First-principles data

α-cristobalite SiO2(101) with 4.9 NH2 per nm², band of the antisymmetric Si-N stretch of NH bonded to two Si (one mode per cell) at the reacting site after the step N-H* + SiMe3(NMe2) → N-SiMe3* + HNMe2, 1.6 nm² cell by PBEsol (remark: such values missed their lab check in r2SCAN+rVV10; one of several forms of this termination; the product may have lower forms) → harm. freq. 948 cm⁻¹
4H-SiC, complex of F on the C site and Ga on the Si site, 4H polytype, charge 0, Cs symmetry, local vibrational mode: the only one, mainly a stretch of Si-F, in a phonon gap by HSE06 at r2SCAN's lattice (remark: its lab check passed, but had no case like this) → harm. freq. 700 cm⁻¹
β-Si$_{3}$N$_{4}$ (P6$_{3}$/m, #176), complex of C on the Si site and the Si vacancy, charge -4, C1 symmetry, local vibrational mode: the highest of 2 found about its light atoms, mainly a stretch of N-C by PBEsol at r2SCAN's lattice (remark: the structure may be metastable in r2SCAN; further local modes may be missing) → harm. freq. 1677 cm⁻¹
hydroxylated (-111)-oriented monoclinic HfO$_{2}$ surface with 2.3 × 10¹⁴ terminal and 2.3 × 10¹⁴ bridging OH per cm², band of the skeletal bend at Hf bonded to five O (mixed with the Hf-O stretch of O bonded to two Hf; skeletal bend at Hf bonded to seven O; the higher in wavenumber of 2 such; one mode per cell) at the reacting site after the step O-H* + Hf(OMe)4 → O-Hf(OMe)3* + MeOH, in-plane cell area of 1.3 nm² by r2SCAN+rVV10 (remark: such values missed their lab check in r2SCAN+rVV10; the product may have lower forms) → harm. freq. 547 cm⁻¹, harmonic wavenumber after deuteration (H → D) 534 cm⁻¹
clean Si(100)-p(2×2) with buckled dimers, band of the symmetric C-H stretch of CH3 bonded to N (the higher in wavenumber of 2 such; one mode per cell) at the reacting site after the step Hf(NEtMe)4 → Hf(NEtMe)3* + NEtMe*, in-plane cell area of 1.2 nm² by PBEsol (remark: the product may have lower forms) → harm. freq. 2901 cm⁻¹
gaseous SnHI⁻, doublet, anion of: hydridoiodotin by ωB97X-D3(BJ) → harmonic frequency 1 of 3 (lowest to highest) 160 cm⁻¹, harmonic frequency 2 of 3 (lowest to highest) 520 cm⁻¹, harmonic frequency 3 of 3 (lowest to highest) 1631 cm⁻¹
(OH + H)/Ge(100)-(2×1) with one pair on every dimer and all pairs oriented alike along the row, band of the bend of OH bonded to Ge (the lower in wavenumber of 2 such; one mode per cell) at the reacting site after the step O-H* + Hf(NEtMe)4 → O-Hf(NEtMe)3* + HNEtMe, in-plane cell area of 1.3 nm² by PBEsol (remark: the product may have lower forms) → harm. freq. 951 cm⁻¹
hydroxylated α-Al2O3(0001), with 15.3 bridging OH per nm², band of the O-H stretch of weakly hydrogen-bonded OH bonded to two Al and Hf (2 modes per cell) at the reacting site after the step O-H* + O-HfCl3* → (O)2HfCl2* + HCl (earlier: HfCl4 binds at O-H and loses Cl as HCl), 1.4 nm² cell by rev-vdW-DF2 (remark: such values missed their lab check in r2SCAN+rVV10; the product may have lower forms) → intensity-weighted harmonic frequency ΣI_iω_i/ΣI_i 3525 cm⁻¹